Ga vacancy near the Al2O3/Ga-terminated GaAs(001) interface, 0.1 Å from interface 1 toward the GaAs bulk, top cation-terminated (001) GaAs/Al2O3 boundary, bonds to 2 As + 3 O by HSE06 hybrid DFT (remark: one site in one model; a metastable level; includes a wider rearrangement of the stack; not converged with the cell's size; this method missed its lab check; includes rebonding) → vertical charge transition level above the GaAs VBM (charge -1 → -2) 1.63 eV, reorganisation energy released in charge state -2 after vertical charge transition from -1 0.76 eV, vertical charge transition level above the GaAs VBM (charge -2 → -1) -0.11 eV, reorganisation energy released in charge state -1 after vertical charge transition from -2 0.98 eV, offset ΔQ of the potential energy minima in the configuration coordinate diagram, -1/-2 25.9 amu^½ Å